DFT results

trigonal CdMgLi$_{4}$As$_{2}$Te (space group P3m1); r²SCAN+rVV10; magnetic moment 0.00 μB/atom
rhombohedral Hf$_{3}$In$_{2}$N$_{2}$ (hafnium indium nitride) (space group R$\bar{3}$m); DFT-r2SCAN; magnetic moment 0.00 μB/atom
Hg9Cd5Zn6Te4S16 (space group P-4); r²SCAN+rVV10; magnetic moment 0.00 μB/atom
xenotime yttrium(III) phosphate (space group I4$_{1}$/amd); DFT-r2SCAN; magnetic moment 0.00 μB/atom
rhombohedral intermetallic Ti$_{2}$NbTc$_{2}$ (space group R$\bar{3}$m); DFT-r2SCAN; magnetic moment 0.00 μB/atom
monoclinic CrTa$_{12}$O$_{33}$ (chromium tantalum oxide) (space group C2); DFT-r2SCAN; magnetic moment 0.00 μB/atom
orthorhombic Ga$_{4}$ZnBe$_{3}$As$_{4}$Te$_{4}$ (space group P222$_{1}$); DFT-r2SCAN; magnetic moment 0.00 μB/atom
tetragonal intermetallic Ti$_{2}$CuAu$_{3}$In$_{2}$ (space group P$\bar{4}$m2); DFT-HSE06; magnetic moment 0.00 μB/atom
triclinic Ca$_{4}$Sn$_{3}$As$_{2}$S$_{11}$O$_{48}$ (space group P1); r²SCANh; magnetic moment 0.00 μB/atom
BiCuI4 (space group P4122); r²SCAN+rVV10; magnetic moment 0.00 μB/atom
orthorhombic ThCoH$_{2}$ (thorium cobalt hydride) (space group Cmcm); DFT-r2SCAN; magnetic moment 0.26 μB/atom
orthorhombic Sm$_{3}$BCN$_{4}$ (space group Imm2); DFT-r2SCAN (remark: 4f moments left out); magnetic moment 0.00 μB/atom
BaPt4 (space group R-3m); DFT-r2SCAN; magnetic moment 0.00 μB/atom
hexagonal NbTa$_{2}$C$_{2}$S (space group P6$_{3}$/mmc); DFT-r2SCAN; magnetic moment 0.00 μB/atom
o-trizirconium tetranitride; DFT-r2SCAN; magnetic moment 0.00 μB/atom
hexagonal Li$_{3}$Ca$_{2}$Rh$_{9}$As$_{7}$ (lithium calcium rhodium arsenide) (space group P$\bar{6}$); r²SCAN+rVV10; magnetic moment 0.00 μB/atom
monoclinic Ho$_{2}$MgZrO$_{6}$ (holmium magnesium zirconium oxide) (space group P2$_{1}$/c); DFT-HSE06 (remark: 4f moments left out); magnetic moment 0.00 μB/atom
tetragonal Ca$_{4}$Cs$_{2}$SiAs$_{2}$ (space group I4/mmm); DFT-r2SCAN; magnetic moment 0.00 μB/atom
tetragonal AlInCdGeP$_{4}$ (space group I$\bar{4}$); DFT-HSE06; magnetic moment 0.00 μB/atom
trigonal YHf$_{2}$N$_{3}$ (yttrium hafnium nitride) (space group P$\bar{3}$m1); DFT-PBEsol; magnetic moment 0.00 μB/atom
tetragonal LiEuN (lithium europium nitride) (space group P4$_{2}$/mmc); DFT-r2SCAN; magnetic moment 2.33 μB/atom
monoclinic ZnMnF$_{4}$ (zinc manganese fluoride) (space group P2$_{1}$/c); r²SCAN+U; magnetic moment 0.00 μB/atom
tetragonal Al$_{2}$CuPN$_{4}$ (space group I$\bar{4}$); r²SCAN+rVV10; magnetic moment 0.00 μB/atom
tetragonal Fe$_{4}$Ti$_{2}$GeSi (space group P4/mmm); DFT-PBEsol; magnetic moment 0.00 μB/atom